Calculated properties

## AcFe2Ge2 (I4/mmm)
r2SCAN results
volume: 19.6 Å³/atom